First-principles data

At the rev-vdW-DF2 level, HfF4/Ru(0001), clean surface (adsorbed as the whole molecule, 0.99 per square nanometre) shows a shortest Hf_ads–Ru_surf bond distance of 2.66 Å.